According to PET-MAD-S 1.6 (machine-learned potential), ordered BaMgSe₁.₅S₀.₅ (No. 25) has a polycrystalline shear wave velocity of 2.325 km/s and a Debye temperature from elastic wave velocities of 254.1 K.